| compound | system | method | remark | result |
|---|---|---|---|---|
| gaseous NiCl2(NHMe2) | name: dichloro(dimethylamine)nickel | ωB97M-V without VV10//ωB97X-D3(BJ) | - | total dipole moment 5.41 D |
| GaN (P63mc) with Be on 2.78% of the Ga sites (1.2×10²¹ cm⁻³) | periodic array of neutral dopants, at the undoped r2SCAN lattice, no spin-orbit coupling | DFT (r2SCAN) | the same calculation in HSE06 missed its lab check | calculated shift in band-gap energy when the undoped host is given as many holes, balanced by a uniform negative background charge 0.029 eV; absorption-edge upshift ΔE (undoped host + jellium, same hole concentration p) 0.312 eV; hole optical mass in the jellium-doped pure host at equal carrier density 1.46 m₀; unscreened plasma energy of the undoped host at the same hole concentration with a jellium background 1.07 eV |